First-principles data

Formula; Space group; Method; Calculated E_gap [eV]
BaAg2SiTe2Se2; Fmm2, orthorhombic; r2SCAN+rVV10; 0.74